Calculated properties

At the SevenNet-l3i5+D3(BJ) (machine-learned potential) level, Bi4GeSnTe8 [Cm] shows a lowest optical phonon at the zone centre (negative if imaginary) of 29.97 cm⁻¹.
At the PET-MAD-S 1.6+D3(BJ) (machine-learned potential) level, Ru2GeSi [P21] shows a lowest optical phonon at the zone centre (negative if imaginary) of 117.3 cm⁻¹.